Computed values

Formula & Space group & Functional & Result \\
\hline
Mn1 Si1 Ta4 & P4/mcc, tetragonal & r²SCAN & nearest neighbours (Mn–Mn) 2.52 Å; nearest neighbours (Si–Si) 2.52 Å; nearest neighbours (Ta–Mn) 2.61 Å \\
Cs3Nd2HoTe6 & C2/m & r²SCAN+rVV10 & nearest neighbours (Ho–Te) 3.10 Å; nearest neighbours (Nd–Te) 3.18 Å; nearest neighbours (Cs–Te) 3.76 Å \\
ScPdGa & Pnma & r²SCAN & nearest neighbours (Pd–Ga) 2.53 Å; nearest neighbours (Sc–Pd) 2.82 Å \\
Ce1 F8 La1 Na2 & I$\bar{4}$m2, tetragonal & r²SCAN+U & nearest neighbours (Ce–F) 2.40 Å; nearest neighbours (La–F) 2.42 Å; nearest neighbours (Na–F) 2.46 Å \\
B1 Br6 Sc4 & Pbam, orthorhombic & r²SCAN+rVV10 & nearest neighbours (Sc–B) 2.35 Å; nearest neighbours (Sc–Br) 2.71 Å \\
Ag3TaTe4 & P-43m & r²SCAN+rVV10 & nearest neighbours (Ta–Te) 2.70 Å; nearest neighbours (Ag–Te) 2.73 Å \\
Ir1 Ru3 Y2 & R$\bar{3}$m, rhombohedral & r²SCAN & nearest neighbours (Ru–Ru) 2.62 Å; nearest neighbours (Ru–Ir) 2.70 Å; nearest neighbours (Y–Ir) 3.08 Å \\
Cl6 Cs1 Na1 Pu1 & P$\bar{3}$1c, trigonal & r²SCAN+rVV10 & nearest neighbours (Pu–Cl) 2.60 Å; nearest neighbours (Na–Cl) 2.76 Å; nearest neighbours (Cs–Cl) 3.43 Å \\
Ca1 Fr1 I3 & P6$_3$/mmc, hexagonal & r²SCAN+rVV10 & nearest neighbours (Ca–I) 3.10 Å; nearest neighbours (Fr–I) 4.20 Å \\
Sc1 Sr3 Te8 Y3 & R$\bar{3}$m, rhombohedral & r²SCAN+rVV10 & nearest neighbours (Sc–Te) 3.02 Å; nearest neighbours (Y–Te) 3.08 Å; nearest neighbours (Sr–Te) 3.25 Å \\
Ba1 F6 In1 Li1 & P$\bar{3}$1c, trigonal & r²SCAN & nearest neighbours (Li–F) 2.05 Å; nearest neighbours (In–F) 2.08 Å; nearest neighbours (Ba–F) 2.62 Å \\
Ag4 Ge2 Sc3 Si2 & Immm, orthorhombic & r²SCAN & nearest neighbours (Ag–Ge) 2.54 Å; nearest neighbours (Ag–Si) 2.55 Å; nearest neighbours (Sc–Ge) 2.96 Å; nearest neighbours (Sc–Si) 2.98 Å \\
F5 Se2 Si1 & C2/m, monoclinic & r²SCAN+rVV10 & nearest neighbours (Si–F) 1.65 Å; nearest neighbours (Se–Se) 2.35 Å \\
Ca4Nb2O9 & P1 & r²SCAN & nearest neighbours (Nb–O) 1.87 Å; nearest neighbours (Ca–O) 2.23 Å \\
Mn4B3 & Pnma & r²SCAN & nearest neighbours (B–B) 1.78 Å; nearest neighbours (Mn–B) 2.07 Å \\
C$_6$H$_{13}$N$_3$O$_2$S & P$\bar{1}$, triclinic & r²SCAN+rVV10 & nearest neighbours (H–N) 1.02 Å; nearest neighbours (C–H) 1.09 Å; nearest neighbours (C–O) 1.23 Å; nearest neighbours (C–N) 1.32 Å; nearest neighbours (O–S) 1.51 Å \\
Ba1 Co1 Nd2 O5 & Immm, orthorhombic & r²SCAN+U & nearest neighbours (Co–O) 1.91 Å; nearest neighbours (Nd–O) 2.36 Å; nearest neighbours (Ba–O) 2.98 Å \\
ordered Mg$_{2.5}$Zn$_{0.5}$Pd & Pbam, orthorhombic & r²SCAN & nearest neighbours (Mg–Zn) 2.68 Å; nearest neighbours (Mg–Pd) 2.78 Å \\
I8 Mn3 V1 & R$\bar{3}$m, rhombohedral & r²SCAN+U+rVV10 & nearest neighbours (V–I) 2.87 Å; nearest neighbours (Mn–I) 2.91 Å \\
C$_{24}$H$_{30}$Dy$_2$O$_{18}$P$_6$ & P$\bar{1}$, triclinic & r²SCAN+rVV10 & nearest neighbours (H–O) 0.99 Å; nearest neighbours (H–C) 1.08 Å; nearest neighbours (C–C) 1.39 Å; nearest neighbours (P–O) 1.51 Å; nearest neighbours (Dy–O) 2.19 Å \\
F5 Li1 Rh1 & C2/c, monoclinic & r²SCAN & nearest neighbours (Rh–F) 1.88 Å; nearest neighbours (Li–F) 1.90 Å \\
Ag6 Zn5 & C2/m, monoclinic & r²SCAN & nearest neighbours (Ag–Zn) 2.69 Å; nearest neighbours (Zn–Zn) 2.70 Å \\
AuBi2As & R3m & r²SCAN+rVV10 & nearest neighbours (Bi–As) 2.95 Å; nearest neighbours (Au–Bi) 2.96 Å \\
Ba5Sr3 & Cmmm & r²SCAN & nearest neighbours (Ba–Sr) 4.27 Å; nearest neighbours (Ba–Ba) 4.30 Å \\
C$_{18}$H$_{10}$Cl$_2$O$_2$S$_2$ & P$\bar{1}$, triclinic & r²SCAN+rVV10 & nearest neighbours (C–H) 1.08 Å; nearest neighbours (C–O) 1.23 Å; nearest neighbours (C–C) 1.36 Å; nearest neighbours (C–S) 1.73 Å; nearest neighbours (C–Cl) 1.74 Å \\
Cl14 Cs1 V1 & C2, monoclinic & r²SCAN+rVV10 & nearest neighbours (Cl–Cl) 2.00 Å; nearest neighbours (V–Cl) 2.18 Å; nearest neighbours (Cs–Cl) 3.35 Å \\
Cr4 Ge5 Sc2 & Ibam, orthorhombic & r²SCAN & nearest neighbours (Cr–Ge) 2.49 Å; nearest neighbours (Sc–Ge) 2.68 Å \\
K2 Pb1 Te6 Th2 & C2/m, monoclinic & r²SCAN+rVV10 & nearest neighbours (Th–Te) 3.13 Å; nearest neighbours (Pb–Te) 3.26 Å; nearest neighbours (K–Te) 3.50 Å \\
Al15 Au1 La5 Pt4 & I4mm, tetragonal & r²SCAN & nearest neighbours (Pt–Al) 2.46 Å; nearest neighbours (Au–Al) 2.52 Å; nearest neighbours (La–Al) 3.22 Å \\
Bi2 Cs5 Pt1 & R$\bar{3}$m, rhombohedral & r²SCAN+rVV10 & nearest neighbours (Pt–Bi) 2.66 Å; nearest neighbours (Cs–Pt) 3.76 Å; nearest neighbours (Cs–Bi) 3.78 Å; nearest neighbours (Cs–Cs) 3.94 Å \\
Ag1 Cl6 In1 Na1 & P312, trigonal & r²SCAN+rVV10 & nearest neighbours (In–Cl) 2.53 Å; nearest neighbours (Ag–Cl) 2.59 Å; nearest neighbours (Na–Cl) 2.78 Å \\
PbCuCoF6 & C2/c & r²SCAN+U & nearest neighbours (Cu–F) 1.93 Å; nearest neighbours (Co–F) 1.99 Å; nearest neighbours (Pb–F) 2.43 Å \\